Computed values

orthorhombic MgK₂Te₂ (Ibam) / r2SCAN+rVV10 with independent particles and HSE06's gap / νd: 12.2 / difference in optical absorption threshold between polarizations: 0.05 eV / high-frequency dielectric constant ε∞ in the independent-particle approximation: 4.32 / maximum theoretical power conversion efficiency (PCE) of a solar absorber layer 500 nm thick: 1.4 % / optical absorption coefficient α at 589 nm: 0.00 per μm
tetragonal PbIn₂Li (P4/mmm) / r²SCAN / bulk elastic modulus: 40 GPa
rhombohedral Co₅Ta₂Ti₃Li₃Ge₅ (R3m) / r²SCAN / shear elastic modulus: 105 GPa / elastic modulus: 261 GPa
hexagonal CdKAs (P6₃/mmc) / an independent-particle absorption spectrum (r2SCAN+rVV10, shifted to HSE06's gap) / calculated blueshift of the optical absorption onset from the electronic band gap: 0.01 eV / birefringence at a wavelength of 589 nm: 0.418 / refractive index at 589 nm: 2.88
tetragonal Cd₄BaLi₂ (I4/mmm) / r²SCAN / ΔHf: -0.3 eV atom⁻¹
Co2Mn10S7 (P-4m2), gap: HSE06, wavelength: 193, period: 100, width: 30, height: 150 / Meep, on r2SCAN / wire-grid PER at 193 nm: 30.6 dB / wire grid polarizer transmission (193 nm): 28 %
monoclinic ZnSiSbAs(221) (Cc) / r²SCAN / surface energy γ: 0.7 J/m^2
tetragonal AlFe₄CuS₈ (P4̄) / r²SCAN / net magnetization: 0.0 μ_B/atom
NaHoTe2 (R-3m), carriers: electrons / PBEsol, with HSE06's band energies / conduction-band density-of-states mass from the HSE06 band structure: 1.19 m₀
monoclinic silver orthovanadate (Ag₃VO₄) (C2/c) / r2SCAN+U / bulk elastic modulus: 71 GPa
tetragonal ZnAc₂BaTe₅ (I4/mcm), temperature: 900, bands: hse06, carriers: electrons, doping: 19 / perturbation theory (r2SCAN) / electronic dielectric constant supplied to AMSET: 8.0
Na3Zr4Se7 (C2/m) / r²SCAN / ΔHf: -1.5 eV atom⁻¹
tetragonal In₂AgSbTe₂ (I4̄m2) / r2SCAN+rVV10 / volumetric mass density: 5.84 g/cm³ / energy relative to the most stable decomposition products: 17 meV atom⁻¹ / cohesion energy: 2.99 eV atom⁻¹
monoclinic FeW₄B₄ (C2/m) / r²SCAN / atomic volume: 10 A^3/atom
Hf2Nb3Cu2 (Cmmm) / r²SCAN / bulk elastic modulus: 148 GPa
tetragonal thorium oxyselenide (ThOSe) (P4/nmm) / r2SCAN+rVV10 / ΔHf: -3.3 eV atom⁻¹
tetragonal PdNa₂H₂ (I4/mmm), spin-orbit: if heavy / r²SCAN / electrical resistivity due to phonon scattering at 300 K along the least resistive direction: 27.43 μΩ cm / ratio of the largest to the smallest principal resistivity: 13.68 / Ziman resistivity ρe-ph at T = 77 K (r²SCAN plus SOC correction, if any): 4.94 μΩ cm / temperature coefficient of the phonon-limited resistivity at 300 K (r2SCAN, with any spin-orbit correction): 0.491 % per K / electron Drude lifetime τD at T = 300 K from r2SCAN, with spin–orbit correction if any: 42.7 fs / Drude plasma energy at the r2SCAN level, with any correction for the spin-orbit interaction: 1.70 eV
tetragonal ordered Sr₁.₅Ca₀.₅MnO₄ (P4mm) / Boltzmann equation in r2SCAN+U (remark: without scattering by spins) / lattice thermal conductivity anisotropy κ_max/κ_min at 300 K (r2SCAN+U, BTE): 1.96 / κ_lat along the lowest-conductivity axis (T = 300 K, BTE, r²SCAN+U): 2.68 W/(m·K) / κl,avg at T = 300 K from r²SCAN+U: 4.39 W/(m·K)
hexagonal PbPd (P6₃/mmc) / r2SCAN, at 300 K with vibrations / vibrationally corrected r²SCAN volume at 300 K: 22.32 A^3/atom
monoclinic CuLaTeSe (P2₁/c) / HSE06 / calculated lowest direct bandgap: 1.02 eV
cubic AlNiSi (F4̄3m) / r²SCAN / shear elastic modulus: 71 GPa / elastic modulus: 185 GPa
trigonal Zr₃B₃N (P3̄m1) / r²SCAN (remark: the magnetic order is undecided) / maximum local magnetic moment: 0.11 μ_B / volume magnetization μ0M: 0.05 T / magnitude of the spin polarisation of the Fermi-level density of states: 16 %
cubic PtCo₇ (Fm3̄m) / r²SCAN / atomic volume: 12 A^3/atom
monoclinic NbTiCa₂O₆ (P2₁/c) / r2SCAN+rVV10 / ΔHf: -3.3 eV atom⁻¹
orthorhombic In₄Se₂S (Pnnm), temperature: 300 / r2SCAN+rVV10 / r2SCAN Boltzmann-transport lattice thermal conductivity κl along the best-conducting direction at 300 K: 1.44 W/(m·K) / average LTC at 300 K excluding isotope scattering, from r2SCAN Boltzmann transport calculations: 0.96 W/(m·K) / four-phonon scattering fraction for heat-carrying modes at 300 K from the Boltzmann transport equation with r2SCAN: 15.0 % / κ-weighted median phonon MFP (r2SCAN, BTE, 300 K): 21.2 nm / lattice contribution to the thermal conductivity along a at 300 K (Boltzmann transport, r2SCAN functional): 0.61 W/(m·K) / lattice contribution to the thermal conductivity along b at 300 K (Boltzmann transport, r2SCAN meta-GGA): 0.82 W/(m·K)
tetragonal ZrBe₂GeN₄ (I4̄2m) / r²SCAN / shear elastic modulus: 76 GPa / elastic modulus: 199 GPa
Mn3Ta2O8 (I41/a) / r²SCAN / maximum local magnetic moment: 4.21 μ_B / volume magnetization μ0M: 0.00 T / E(lowest non-FM order) − E(FM): -36 meV per magnetic atom
monoclinic Na₃CN₅ (Cm) / r²SCAN / volumetric mass density: 2.03 g/cm³ / cohesion energy: 4.16 eV atom⁻¹
orthorhombic tricobalt phosphide (Co₃P) (Pnma) / r²SCAN / net magnetization: 0.9 μ_B/atom
rhombohedral Nb₇ZrHgAg₇O₂₄ (R3) / r2SCANh / atomic volume: 12 A^3/atom
hexagonal V₅Ge₃N (P6₃/mcm) / r²SCAN / maximum local magnetic moment: 0.98 μ_B / volume magnetization μ0M: 0.00 T / magnitude of the spin polarisation of the Fermi-level density of states: 0.00 % / E(lowest non-FM order) − E(FM): -7 meV per magnetic atom
orthorhombic Sn₇TiO₁₆ (Cmmm), temperature: 300 / Boltzmann equation in the hybrid HSE06 / mean phonon thermal conductivity at 300 K from Boltzmann transport with the HSE06 hybrid functional: 24.62 W/(m·K) / lowest principal lattice thermal conductivity κ_lat at T = 300 K with the HSE06 hybrid functional: 22.6 W/(m·K) / max-to-min anisotropy ratio of the phonon thermal conductivity at 300 K from HSE06 BTE calculations: 1.17 / average phonon linewidth as a percentage of frequency at 300 K from a BTE calculation at the HSE06 level: 1.06 %